Calculated properties

r²SCAN + harmonic transition-state theory gives the As_2O≡Ga• defect near the interface of Al<sub>2</sub>O<sub>3</sub> on cation-ended In<sub>0.5</sub>Ga<sub>0.5</sub>As(001) (0.5 Å into the In0.5Ga0.5As from interface 2, the lower cation-terminated (001) face of In0.5Ga0.5As against Al2O3, total charge 0, reaction: among the atoms of Ga-H + H′2, a step that breaks In-H and H-H and forms Ga-H, In-O and H-H) (remark: one path at one site in one model; a more direct path may be much lower; only H's modes are counted; no tunnelling; not checked against measurements) a KIE (k<sub>H</sub>/k<sub>D</sub>) of the reverse reaction at 125 °C of 2.3 and a KIE (k<sub>H</sub>/k<sub>D</sub>) of the reverse reaction at 400 °C of 2.0.
DFT-r2SCAN gives Mo on an Al site at the Σ3 (112)[1-10] symmetric tilt grain boundary of L1_2-ordered Al<sub>3</sub>Sc (one solute atom per 1.64 nm²) (remark: not checked against measurements; the solute relaxes over 1 Å off that site) a solute binding energy at the most stable site relative to a substitutional site in bulk Al<sub>3</sub>Sc, negative if bound of -0.82 eV.
r²SCAN on HSE06 geometries predicts that Al on Si's site next to F on O's site in ZrSiO4 (space group I41/amd) (charge -1, spin 1/2, about Cs symmetry, nucleus: O with 1 Si at 1.62 Å and 2 Zr at 2.15 to 2.34 Å, 2.34 Å from the atom with the most spin) has a ¹⁷O quadrupole coupling constant of -2.81 MHz and a local spin population from Voronoi analysis of 0.006 electrons.
TASK gives an N vacancy near the interface of SiO<sub>2</sub> deposited on the polar faces of Al<sub>0.25</sub>Ga<sub>0.75</sub>N (0.7 Å into the Al0.25Ga0.75N from interface 2, the N face, (000-1), of Al0.25Ga0.75N against SiO2, at a site bonded to 1 Al + 2 Ga + 1 Si) (remark: one site in one model; the defect moves or rebonds away from this site; the same calculation in HSE06 missed its lab check) a U_eff = E(q+1) + E(q−1) − 2E(q) at q = 0 of 0.44 eV.
r²SCAN ΔSCF gives the F<sub>O</sub>–Y<sub>Hf</sub> complex in Hf1 O4 Zr1 (space group Pc, no. 7) (polar orthorhombic phase, Hf and Zr in alternate (001) planes, charge -2, on the O site with 2 Zr at 2.04 to 2.16 Å and 1 Hf at 2.13 Å, atom: Y with 7 O at 2.15 to 2.56 Å and 1 F at 2.35 Å, part of the defect) (remark: such values missed their lab check, which had only other elements; less sure, as charge may have moved towards the hole) an Y 3d core-level binding energy shift relative to substitutional Y on the Hf site in charge state -1 of 0.02 eV and a final-state screening term in ΔE<sub>B</sub>(Y 3d) relative to Y_Hf(q = -1) of -0.14 eV.
RPBE on rescaled r²SCAN geometries gives an excess sulfur atom in a-Ta<sub>4</sub>N<sub>5</sub> (mean over cells, most stable site half filled in equilibrium with ideal triplet S2 gas) (remark: not checked against measurements; a most stable site has a host atom moved to another place, and a lower one may have been missed; a site's energy may be too low, if the glass itself settled; a learned potential made the glass) a lg(p<sub>gas</sub>/bar) at 25 °C of -35.8, a lg(p<sub>gas</sub>/bar) at 100 °C of -26.5 and a lg(p<sub>gas</sub>/bar) at 400 °C of -10.3.
DFT-r2SCAN gives Bi<sub>B</sub> in cubic BAs (net spin 1 μB at charge +1 and 0 μB at charge 0) a ΔQ (+1/0) of 3.38 amu^½ Å and a maximum atomic displacement between charge states +1 and 0 of 0.25 Å.
DFT-HSE06 predicts that the Sc<sub>Hf</sub>–Ta<sub>Hf</sub> complex in monoclinic HfO<sub>2</sub> (in its lowest form at each charge) (remark: the supercell may bias an open shell's anisotropy; not checked against measurements) has a formation enthalpy change ΔH<sub>f</sub> of the defect (q = +1, E<sub>F</sub> = E<sub>VBM</sub>) at -1.5% hydrostatic volumetric strain of -74 meV, a formation enthalpy change ΔH<sub>f</sub> of the defect (q = +1, E<sub>F</sub> = E<sub>VBM</sub>) at +1.5% hydrostatic volumetric strain of 56 meV, a strain-induced shift in formation energy under -2% in-plane biaxial strain on (001), q = +1, E<sub>F</sub> = E<sub>VBM</sub> of -206 meV, a strain-induced shift in formation energy under +2% in-plane biaxial strain on (001), q = +1, E<sub>F</sub> = E<sub>VBM</sub> of 117 meV, a change in defect formation energy at -1% strain under uniaxial stress along [100], charge state +1, Fermi level at the VBM of -34 meV and a change in defect formation energy at +1% strain under uniaxial stress along [100], charge state +1, Fermi level at the VBM of 29 meV.
DFT-r2SCAN gives the recoil ejection of N from the surface of N-modified Mo(110) (10.7 N nm⁻² added to the bare surface) (kick along the outward normal to the N atom, which has 3 N-Mo bonds to the surface and lies 0.33 Å below the highest atom, 0.84 nm² cell at 0 K) (remark: this method missed its lab check on differences between elements' cohesive energies) a single-point removal energy of neutral N with no geometry optimization of 7.07 eV.
B3LYP-D4/C-PCM gives the first transition state in the aqueous acid hydrolysis of the Ge-Si bond of GeH(OH)<sub>2</sub>-SiH<sub>3</sub> (a cluster model of SiGe) with H<sub>3</sub>O⁺ (3 further explicit waters, etchant at 1 mol/L, dissociative path; at this point: Ge-Si breaks and H transfer) a germanium–silicon separation along the bond to the leaving group of 2.674 Å and an imag. freq. (abs. value) of 1232 cm-1.
r²SCAN with HSE06 band edges gives Rh<sub>Al</sub> in Al1 In1 P2 (space group P-4m2, no. 115) (remark: a lower state may be missing) a zero-phonon line for hole capture in charge state -1 of 1.19 eV, a Franck–Condon relaxation energy on hole trapping by the -1 charge state of 0.15 eV, an average phonon energy ⟨ħω⟩ for hole trapping at a defect of charge -1 of 36 meV, a Huang–Rhys factor (lower bound) for hole capture in the -1 charge state of 4.3, a crossing-point barrier for nonradiative multiphonon hole capture by the center in charge state -1 of 1.74 eV and a luminescence band width at 300 K for capture of a hole by the defect with charge -1 of 0.23 eV.
DFT-HSE06 predicts that Bi on Ti's site in cubic SrTiO3 (space group Pm-3m) (with the pure elements as reservoirs) (remark: a hybrid suits this metal reservoir poorly; not checked against measurements) has a formation energy with the Fermi level at midgap of 8.21 eV, a preferred defect charge q with the electron chemical potential at mid-gap of 1 e and an E<sub>form</sub> at the VBM (q = +1) of 6.54 eV.